Within r2SCAN+SOC, Ge replacing In (site 3 of 7) in In7NP6 (space group Cm) (1 in 21) (remark: doubtful: it includes the strain energy of another functional's geometry) is found to have a substitutional energy of 1.1 eV.